Au6MgCa2 (#164) | r2SCAN meta-GGA | main component Vzz of the EFG tensor at Au -13.7 ×10²¹ V/m² | Au quadrupolar asymmetry parameter ηQ 0.15 | absolute value of eQV_zz/h at the gold nucleus 181 MHz | frequency of the uppermost Au NQR line 90.9 MHz
InAu2Sr (#194) | r2SCAN meta-GGA | main component Vzz of the EFG tensor at Au 15.6 ×10²¹ V/m² | Au quadrupolar asymmetry parameter ηQ 0.00